Simulation summary

At the r²SCAN-D4/SMD//B3LYP-D4 level, SiH<sub>2</sub>(SiH<sub>3</sub>)-Br + HF<sub>2</sub>⁻ (Si-Br cleavage in water, cluster model of halogen-etched Si) (microsolvated by 3 extra waters, 1 mol/L etchant, associative route) (remark: this method missed its lab check; the change with temperature is unreliable; rough, as its top isn't a saddle) shows a log10 of the Eyring rate per bond in s⁻¹ (80 °C, 1 mol/L of etchant) of 7.8.
According to PBE0-D3(BJ)/SMD//B3LYP-D4, Si(C<sub>2</sub>H<sub>5</sub>)(CH<sub>3</sub>)<sub>2</sub>-OSiH<sub>3</sub> (cluster model of a silylated oxide or low-k film) undergoing Si-O bond cleavage in water by HF with H<sub>3</sub>O⁺ (direct reaction with 1 M pre-associated etchant without forming an adduct, 3 extra explicit solvent waters) (remark: this method missed its lab check; the change with temperature is unreliable) has a log10 of the Eyring rate per bond in s⁻¹ (80 °C, 1 mol/L of preassociated etchant) of -1.5.
According to r²SCAN-D4/SMD//B3LYP-D4, the aqueous cleavage of the Ge-Si bond of GeH-Si at a corner of a ten-atom cage cut from silicon and capped with H, as on a (111) face, with Si elsewhere (a cluster model of SiGe) by OH⁻ (direct mechanism with no adduct intermediate, 3 additional explicit waters, etchant concentration 1 mol/L) (remark: this method missed its lab check; the change with temperature is unreliable; ωB97M-V's barriers for Ge and SiGe are far above those from measured etch rates) has a log10 of the Eyring rate per bond in s⁻¹ (80 °C, 1 mol/L of etchant) of -6.1.
At the r²SCAN-D4/SMD//B3LYP-D4 level, the oxidation of the Ga–P bond in the GaP cluster model Ga(OH)<sub>2</sub>(H<sub>2</sub>O)-PH<sub>2</sub> by H<sub>2</sub>O<sub>2</sub> in aqueous solution (3 more waters included explicitly, 1 mol dm⁻³ etchant, oxidation proceeds stepwise) (remark: this method missed its lab check; the change with temperature is unreliable; the metal has fewer neighbors than in many solids, so may react far more easily than its film; the metal may hold too few waters; ωB97M-V's barriers on metals are below measured ones) shows a log10 of the Eyring rate per bond in s⁻¹ (80 °C, 1 mol/L of etchant) of 3.5.
According to PBE0-D3(BJ)/SMD//B3LYP-D4, the aqueous cleavage of the Si-N bond of Si(OH)3-NHSi(NH2)3 (a cluster model of silicon nitride) by HF2⁻ (3 further explicit waters, etchant at 1 mol/L, associative path) (remark: this method missed its lab check; the change with temperature is unreliable; ωB97M-V's Si-N barriers are far below those from measured etch rates) has a log10 of the Eyring rate per bond in s⁻¹ (80 °C, 1 mol/L of etchant) of 2.7.
At the LC-ωPBE-D3(BJ)/SMD//B3LYP-D4 level, the aqueous cleavage of the Sn-O bond of Sn(OH)3-OSn(OH)3 (a cluster model of SnO2) by H3PO4 (4 further explicit waters, etchant at 1 mol/L, a path on which the metal first binds the new group) (remark: this method missed its lab check; the change with temperature is unreliable; rough, as its top isn't a saddle; the metal has fewer neighbors than in many solids, so may react far more easily than its film; the metal may hold too few waters; ωB97M-V's barriers on metals are below measured ones; forms with a further bridge, which can be much lower, were left out) shows a log10 of the Eyring rate per bond in s⁻¹ (80 °C, 1 mol/L of etchant) of 6.8 and a log10 of the Eyring rate per bond in s⁻¹ (160 °C, 1 mol/L of etchant) of 8.1.
At the LC-ωPBE-D3(BJ)/SMD//B3LYP-D4 level, the aqueous oxidation of the Si-Si bond of SiH(NH2)2-SiH3 (a cluster model of silicon-rich nitride) by HO2⁻ (3 more waters included explicitly, 1 mol dm⁻³ etchant, oxidation proceeds stepwise) (remark: this method missed its lab check; the change with temperature is unreliable; probably overstates the barrier, as another protonated group would leave first) shows a log10 of the Eyring rate per bond in s⁻¹ (80 °C, 1 mol/L of etchant) of 3.1.
At the PBE0-D3(BJ)/SMD//B3LYP-D4 level, the aqueous cleavage of the Ge-Ge bond of Ge(OGeH3)(GeH3)2-GeH3 (a cluster model of germanium under its native oxide) by OH⁻ (3 further explicit waters, etchant at 1 mol/L, direct path with no adduct) (remark: this method missed its lab check; the change with temperature is unreliable; ωB97M-V's barriers for Ge and SiGe are far above those from measured etch rates) shows a log10 of the Eyring rate per bond in s⁻¹ (80 °C, 1 mol/L of etchant) of -1.5.
At the LC-ωPBE-D3(BJ)/SMD//B3LYP-D4 level, the aqueous cleavage of the Si-O bond of Si-OH at a corner of the cage Si4O6, whose other corners bear H (a cluster model of SiO2) by water (3 further explicit waters, in pure water, associative path) (remark: this method missed its lab check; the change with temperature is unreliable) shows a log10 of the Eyring rate per bond in s⁻¹ (80 °C, in pure water) of 4.6 and a log10 of the Eyring rate per bond in s⁻¹ (160 °C, in pure water) of 4.4.
According to ωB97M-V/C-PCM//B3LYP-D4, the reaction of H<sub>3</sub>PO<sub>4</sub> with Ga(OH)F(H<sub>2</sub>O)–OGa(OH)<sub>2</sub>(H<sub>2</sub>O) (model compound for Ga<sub>2</sub>O<sub>3</sub>) that cleaves the Ga–O linkage in aqueous solution (pathway with the entering group first bound to the metal, at 1 M etchant with 3 more explicit waters) (remark: this method missed its lab check; the change with temperature is unreliable; the metal has fewer neighbors than in many solids, so may react far more easily than its film; the metal may hold too few waters; ωB97M-V's barriers on metals are below measured ones; forms with a further bridge, which can be much lower, were left out) has a log10 of the Eyring rate per bond in s⁻¹ (80 °C, 1 mol/L of etchant) of 3.1 and a log10 of the Eyring rate per bond in s⁻¹ (160 °C, 1 mol/L of etchant) of 4.9.
At the PBE0-D3(BJ)/SMD//B3LYP-D4 level, the aqueous cleavage of the Si-H bond of SiH-H on an edge of a ten-atom cage cut from silicon and capped with H, as on a (100) face (a cluster model of silicon) by HF with H3O⁺ (3 further explicit waters, etchant at 1 mol/L, its parts already together, direct path with no adduct) (remark: this method missed its lab check; the change with temperature is unreliable) shows a log10 of the Eyring rate per bond in s⁻¹ (80 °C, 1 mol/L of preassociated etchant) of -3.1.
At the PBE0-D3(BJ)/SMD//B3LYP-D4 level, the aqueous cleavage of the Si-Si bond of SiH3-SiH3 (a cluster model of silicon) by OH⁻ (2 further explicit waters, etchant at 1 mol/L, associative path) (remark: this method missed its lab check; the change with temperature is unreliable) shows a log10 of the Eyring rate per bond in s⁻¹ (80 °C, 1 mol/L of etchant) of 5.6.
According to DLPNO-CCSD(T)/CBS//B3LYP-D4 plus ωB97M-V/SMD solvation, the reaction of the F⁻ anion with Si(OSiH<sub>3</sub>)F<sub>2</sub>–OSiH<sub>3</sub> (model compound for SiO<sub>2</sub>) that cleaves the Si–O linkage in water (1 further explicit water, etchant at 1 mol/L, associative path) (remark: this method missed its lab check; the change with temperature is unreliable; with so few waters the barrier may be far off) has a log10 of the Eyring rate per bond in s⁻¹ (80 °C, 1 mol/L of etchant) of -1.5.
According to LC-ωPBE-D3(BJ)/SMD//B3LYP-D4, the aqueous cleavage of the Si-Ge bond of Si(OH)3-Ge(SiH3)3 (a cluster model of SiGe) by HF2⁻ (3 further explicit waters, etchant at 1 mol/L, associative path) (remark: this method missed its lab check; the change with temperature is unreliable; ωB97M-V's barriers for Ge and SiGe are far above those from measured etch rates) has a log10 of the Eyring rate per bond in s⁻¹ (80 °C, 1 mol/L of etchant) of 3.0.
According to r²SCAN-D4/SMD//B3LYP-D4, the aqueous cleavage of the Al-O bond of AlCl2(H2O)-OAl(OH)2(H2O) (a cluster model of Al2O3) by acid hydrolysis with H3O⁺ (3 further explicit waters, etchant at 1 mol/L, hydrolysis) (remark: this method missed its lab check; the change with temperature is unreliable; the metal has fewer neighbors than in many solids, so may react far more easily than its film; the metal may hold too few waters; ωB97M-V's barriers on metals are below measured ones; forms with a further bridge, which can be much lower, were left out) has a log10 of the Eyring rate per bond in s⁻¹ (80 °C, 1 mol/L of etchant) of 8.3 and a log10 of the Eyring rate per bond in s⁻¹ (160 °C, 1 mol/L of etchant) of 9.3.
At the PBE0-D3(BJ)/SMD//B3LYP-D4 level, the aqueous cleavage of the Si-O bond of SiF3-OSi(OH)F2 (a cluster model of SiO2) by HF2⁻ (3 further explicit waters, etchant at 1 mol/L, associative path) (remark: this method missed its lab check; the change with temperature is unreliable) shows a log10 of the Eyring rate per bond in s⁻¹ (80 °C, 1 mol/L of etchant) of 8.2.